First-principles data

Q: What does DFT (r2SCAN) give for the cobalt tin silicide Co2SnSi (Imm2) (-2% biaxial strain parallel to (100))?
A: The electronic DOS in a window of about ±0.4 eV centered on the Fermi energy is 0.526 states/eV per atom.

Q: What does DFT-LDA give for TiVO4 (P21/c) (-0.8% uniaxial strain along [100])?
A: The electronic DOS in a window of about ±0.4 eV centered on the Fermi energy is 0.443 states/eV per atom, the spin polarisation in the vicinity of the Fermi level is 77.56 % and the maximum spin magnetic moment on a single atom is 0.877 Bohr magnetons.

Task: estimate the LAK result for Ti2GeSi3 (C222) (+3.6% shear strain between [010] and [001]).
Answer: electronic DOS in a window of about ±0.4 eV centered on the Fermi energy 0.336 states/eV per atom, strain energy 4.930 meV/atom and σ_shear 2.978 GPa

Task: estimate the DFT (PBEsol) result for CuInCr4S8 (F-43m) (remark: doubtful).
Answer: electronic DOS in a window of about ±0.4 eV centered on the Fermi energy 0.112 states/eV per atom and spin polarisation in the vicinity of the Fermi level 44.48 %